Simulation summary

With HISS, we obtain for fluorine substituting for oxygen paired with the fluorine interstitial in IGZO (InGaZnO4) (#10) (ordered cations, at the O site with nearest neighbours 2 Ga + 2 Zn (d_avg = 1.99 Å), spin moment 1 μB in the +1 charge state and 0 μB in the 0 charge state) (remark: this method missed its lab check) a (0/+) donor level above the valence band of 0.91 eV and a (0/+) donor level below the conduction band of 3.13 eV.